- gaseous tris(acetylacetonato)cobalt (Co(acac)3), Co atom (bonded to 6 O), gas phase, single molecule: RPBE ΔSCF on r²SCAN+rVV10 geometries (remark: its calibration, in a metal, may not carry over; functionals disagree widely; less sure for a transition metal in a compound) core-level Co 2p3/2 binding energy (from the vacuum level, calibrated to one measured line) 786.07 eV